Computed values

We ran GGA-PBE on Zn_{Al} (next to 3 As and 1 Sb) in rhombohedral ordered AlAs0.5Sb0.5 in R3m (substituted fraction x = 1/16) (remark: doubtful: it includes the strain energy of another functional's geometry) and found that its substitutional energy is 0.67 eV.

When C_{N} (next to 4 Ga) in tetragonal ordered Ga0.8Al0.2N in I-4 (substituted fraction x = 1/15) is calculated with MACE-MPA-0 (machine-learned potential), the substitutional energy is 2.62 eV.

When Tc substituting for Re in BaSrLiReO6 in F-43m (1 in 4) is calculated with r2SCAN+rVV10 (remark: doubtful: it includes the strain energy of another functional's geometry), the substitutional energy is 1.09 eV.

When La substituting for K in KHg2 in Imma (1 in 8) is calculated with optB88-vdW (remark: doubtful: it includes the strain energy of another functional's geometry), the substitutional energy is -0.17 eV.

When Sb_{Ge} in trigonal ordered Ge0.2Si0.8C in P3m1 (substituted fraction x = 1/4) is calculated with PET-MAD-S 1.6 (machine-learned potential), the substitutional energy is 2.42 eV.

When W substituting for Mo (site 3 of 3) in Ti3Mo3Al2C4 in P3m1 (1 in 12) is calculated with DFT-LDA (remark: doubtful: it includes the strain energy of another functional's geometry), the substitutional energy is 0.20 eV.

We ran DFT-LDA on Ga_{Sn} in trigonal ordered Sn0.25Si0.25Ge0.5 in P3m1 (substituted fraction x = 1/9) (remark: doubtful: it includes the strain energy of another functional's geometry) and found that its substitutional energy is -0.13 eV.

We ran GGA-PBEsol on Si substituting for Ga in InGaZnO4 in R3m (1 in 4) and found that its substitutional energy is -1.09 eV.